Formula  Symmetry  Case  Theory  Remark  Result
gas-phase reaction [ZnMe(NEt2)]2 → 2 ZnMe(NEt2)  -  -  CCSD(T)//PBE0-D3(BJ)  not checked against measurements  ΔH_diss(298 K) 142.2 kJ/mol
monoclinic ZrO₂  No. 14  Ba replacing Zr (Ba_Zr)  DD-RSH-CAM  -  lower end of the stable charge-state range -2 e
the gas-phase reaction Pb(NMe2)2 → PbH(NMe2) + MeN=CH2  -  -  transition-state theory on ωB97M-V//PBE0-D3(BJ)  not checked against measurements  log10[k∞(200 °C)/s⁻¹] -0.8; log10[k∞(300 °C)/s⁻¹] 1.7; log10[k∞(400 °C)/s⁻¹] 3.5
m-HfO₂(001) on a-SiO₂  -  O atom (bonded to 4 Hf at 2.09 to 2.44 Å; 2.7 Å from the defect's centre; 2.5 Å into the monoclinic HfO2 from the interface) at an O vacancy (charge -2; 1.8 Å into the monoclinic HfO2 from the interface) in a stack  PBEsol ΔSCF on HSE06 geometries  atoms' shifts narrowly missed their lab check; one small model of the interface  XPS binding-energy shift of O 1s from the same atom's defect-free value -0.26 eV; O 1s binding-energy shift excluding final-state screening, vs. the same atom with no defect 0.05 eV; final-state (screening) contribution to the O 1s binding energy shift relative to the same atom in the defect-free structure -0.31 eV